First-principles data

amorphous SiO2 with 4.1 OH per nm², intact adsorbed SiCl2, coverage 0.69 per nm²
functional: r²SCAN on r²SCAN+rVV10 geometries
remark: one small patch, and a learned potential made the glass; the surface is metastable, as it has a lower form; at best metastable, as a reacted form is lower
vacuum level with the adsorbate relative to that of the adsorbate-free surface: 0.49 eV